Crystal	Space group	Case	Functional	Remark	Result
interstitial H in amorphous In-Ga-Zn oxide (In:Ga:Zn = 5:1:3)	-	charge 0, with H bonded to Zn at 1.69 Å, In at 2.20 Å, and 2.42 Å from the nearest O	r2SCAN	a learned potential made the glass	net charge on H by Bader partitioning -0.14 e
H at an interstitial site in low-density amorphous InGaZnO4, ρ = 5.24 g cm⁻³	-	charge 0, with H bonded to Zn at 1.74 Å, Zn at 1.76 Å, and 2.39 Å from the nearest O	r2SCAN	a learned potential made the glass	net charge on H by Bader partitioning -0.18 e
O vacancy holding one H in amorphous In-Zn oxide (In:Zn = 1:2)	-	charge 0, with H bonded to Zn at 1.63 Å, Zn at 1.75 Å, and 2.62 Å from the nearest O	r2SCAN	a learned potential made the glass	net charge on H by Bader partitioning -0.46 e
one hydrogen atom introduced into the amorphous Ni50Zr50 structure	-	in one cell, at the most stable site, with nearby atoms Zr 2.05, Zr 2.09, Zr 2.16, Zr 2.16 Å away	r2SCAN	a learned potential made the glass	atoms-in-molecules (AIM) net charge on the H atom -0.77 e; approximate partial atomic volume of hydrogen 0.4 Å³; displacement of the most displaced host atom (Zr) 0.09 Å
purple plague (AuAl2)	Fm-3m	H bound to the Al vacancy, H next to 1 Au and 1 Al	r2SCAN	-	QTAIM atomic charge q(H) -0.33 e; volume of the H atom's Bader basin 7.1 Å³
H_O defect, a single H in place of O, in a-Ga2O3	-	charge 0, with H bonded to Ga at 1.56 Å, Ga at 2.17 Å, and 2.47 Å from the nearest O	r2SCAN	a learned potential made the glass	net charge on H by Bader partitioning -0.47 e
an O vacancy holding one H in amorphous Ga-Zn oxide (Ga:Zn = 5:1)	-	charge 0, with H bonded to Ga at 1.62 Å, Ga at 1.80 Å, and 2.52 Å from the nearest O	r2SCAN	a learned potential made the glass	net charge on H by Bader partitioning -0.46 e
H interstitial in an amorphous In-Zn mixed oxide (In:Zn = 1:3 by moles of metal)	-	charge 0, with H bonded to Zn at 1.89 Å, Zn at 2.18 Å, and 2.19 Å from the nearest O	r2SCAN	a learned potential made the glass	net charge on H by Bader partitioning -0.10 e
titanium carbide (TiC)	Fm-3m	H bound to the Ti vacancy, H next to 5 Ti, host C displaced off the lattice sites	r2SCAN	-	QTAIM atomic charge q(H) -0.65 e; volume of the H atom's Bader basin 7.2 Å³
H_O (one H on an O site) in amorphous In-Ga-Zn oxide with In:Ga:Zn = 3:1:1	-	charge 0, with H bonded to In at 1.83 Å, In at 1.97 Å, and 2.79 Å from the nearest O	r2SCAN	a learned potential made the glass	net charge on H by Bader partitioning -0.43 e
boron nitride (BN)	F-43m	H interstitial at the (111) intrinsic stacking fault, charge +1	r2SCAN	-	Bader charge on H at the most stable fault site 0.24 e; nearest-neighbour distance of H at the lowest-energy site in the fault 0.983 Å; Bader charge of H far from the fault 0.25 e; nearest-neighbor distance of H far from the fault 1.001 Å
Ta2C	P-3m1	H migration by the interstitial mechanism, at the highest saddle for diffusion in three dimensions, H next to 1 C	r2SCAN	-	QTAIM atomic charge q(H) -0.24 e; volume of the H atom's Bader basin 2.5 Å³
one hydrogen atom introduced into the amorphous W2N structure	-	in one cell, at the most stable site, with nearby atoms W 1.85, W 1.88, W 1.94 Å away	r2SCAN	a learned potential made the glass	atoms-in-molecules (AIM) net charge on the H atom -0.41 e; approximate partial atomic volume of hydrogen 2.8 Å³; displacement of the most displaced host atom (N) 1.43 Å
hafnium nitride (HfN)	Fm-3m	H bound to the N vacancy, H next to 6 Hf	r2SCAN	-	QTAIM atomic charge q(H) -0.95 e; volume of the H atom's Bader basin 6.5 Å³
TiN	Fm-3m	H trapped at a vacancy of N, H next to 6 Ti	r2SCAN	-	QTAIM atomic charge q(H) -0.85 e; volume of the H atom's Bader basin 7.1 Å³
CdS	P63mc	interstitial H at the I2 stacking fault on (0001), charge +1	r2SCAN	-	Bader charge on H at the most stable fault site -0.04 e; nearest-neighbour distance of H at the lowest-energy site in the fault 1.344 Å; Bader charge of H far from the fault -0.04 e; nearest-neighbor distance of H far from the fault 1.344 Å
an O vacancy holding one H in amorphous Ga-Zn oxide (Ga:Zn = 1:2)	-	charge 0, with H bonded to Ga at 1.65 Å, Zn at 1.94 Å, and 2.70 Å from the nearest O	r2SCAN	a learned potential made the glass	net charge on H by Bader partitioning -0.42 e
Al	Fm-3m	cleavage through a sheet of interstitial H in the (111) plane, 3.63 H per nm² or 1 per 4 primitive cells of the plane, neutral cell, cut between atomic planes 2.30 Å apart, with H in the crystal before cleaving	r2SCAN	-	QTAIM atomic charge q(H) -1.22 e; shortest hydrogen-aluminum distance 1.828 Å; length increase ΔL perpendicular to the sheet 0.05 Å
H_O (one H on an O site) in amorphous In-Ga-Zn oxide with In:Ga:Zn = 1:3:2	-	charge 0, with H bonded to Ga at 1.64 Å, Ga at 1.97 Å, and 2.78 Å from the nearest O	r2SCAN	a learned potential made the glass	net charge on H by Bader partitioning -0.45 e
niobium trialuminide (NbAl3)	I4/mmm	hydrogen interstitial defect, most stable site, H next to 1 Nb and 4 Al	r2SCAN	-	QTAIM atomic charge q(H) -1.22 e; volume of the H atom's Bader basin 7.5 Å³
AlN	P63mc	cleavage through a sheet of interstitial H in the (10-10) plane, wurtzite structure, 12.95 H per nm² or 2 per primitive cell of the plane, neutral cell, cut between atomic planes 1.79 Å apart, with Al and N outermost on both sides, with H in the crystal before cleaving	r2SCAN	the guests' form in the crystal is probably only metastable	H QTAIM charge (lower of 2 unique values) -0.26 e; Bader charge on H (higher of 2 distinct values) 0.08 e; nearest-neighbor H-H distance 0.737 Å; length increase ΔL perpendicular to the sheet 0.16 Å
Ti2AlC	P63/mmc	interstitial H, another low site, H next to 3 Ti and 3 Al and 1 C, 2.07 Å from the nearest ideal Ti site	r2SCAN	-	QTAIM atomic charge q(H) -0.75 e; volume of the H atom's Bader basin 6.3 Å³
H_O (one H on an O site) in amorphous In-Ga-Zn oxide with In:Ga:Zn = 5:1:6	-	charge 0, with H bonded to In at 1.80 Å, In at 2.22 Å, and 2.63 Å from the nearest O	r2SCAN	a learned potential made the glass	net charge on H by Bader partitioning -0.42 e
osmium (Os)	P63/mmc	interstitial hydrogen diffusion, at the highest saddle for diffusion along [001], H next to 3 Os	r2SCAN	-	QTAIM atomic charge q(H) -0.21 e; volume of the H atom's Bader basin 2.3 Å³
Ta	Im-3m	interstitial H at the coherent twin boundary on (112), after sliding sideways from the ideal structure	r2SCAN	-	Bader charge on H at the most stable fault site -0.74 e; nearest-neighbour distance of H at the lowest-energy site in the fault 1.92 Å; Bader charge of H far from the fault -0.73 e; nearest-neighbor distance of H far from the fault 1.896 Å; V_rel (far from the fault) 2.7 Å³
H interstitial in an amorphous Ga-Zn mixed oxide (Ga:Zn = 1:1 by moles of metal)	-	charge 0, with H bonded to Zn at 1.73 Å, Zn at 2.00 Å, and 2.56 Å from the nearest O	r2SCAN	a learned potential made the glass	net charge on H by Bader partitioning -0.18 e
H interstitial in amorphous In-Ga-Zn-O (In:Ga:Zn = 4:2:3)	-	charge 0, with H bonded to Zn at 1.72 Å, In at 2.38 Å, and 2.33 Å from the nearest O	r2SCAN	a learned potential made the glass	net charge on H by Bader partitioning -0.17 e
palladium (Pd)	Fm-3m	interstitial hydrogen diffusion, at the highest saddle for diffusion in three dimensions, H next to 3 Pd	r2SCAN	run without spin, though r2SCAN would give the crystal moments	QTAIM atomic charge q(H) -0.03 e; volume of the H atom's Bader basin 2.5 Å³
titanium aluminide (TiAl)	P4/mmm	hydrogen interstitial defect, most stable site, H next to 2 Al and 4 Ti	r2SCAN	run without spin, though r2SCAN would give the crystal moments	QTAIM atomic charge q(H) -1.00 e; volume of the H atom's Bader basin 6.4 Å³
H_O (one H on an O site) in amorphous In-Ga-Zn oxide with In:Ga:Zn = 3:1:2	-	charge 0, with H bonded to In at 1.79 Å, Zn at 2.12 Å, and 2.37 Å from the nearest O	r2SCAN	a learned potential made the glass	net charge on H by Bader partitioning -0.40 e
H interstitial in amorphous In-Ga-Zn-O (In:Ga:Zn = 2:1:3)	-	charge 0, with H bonded to Zn at 1.71 Å, Zn at 1.78 Å, Zn at 2.05 Å, and 2.52 Å from the nearest O	r2SCAN	a learned potential made the glass	net charge on H by Bader partitioning -0.30 e
Ti2AlN	P63/mmc	hydrogen interstitial defect, another low site, H next to 3 Al and 2 Ti, 1.72 Å from the nearest ideal Al site	r2SCAN	-	QTAIM atomic charge q(H) -0.95 e; volume of the H atom's Bader basin 7.6 Å³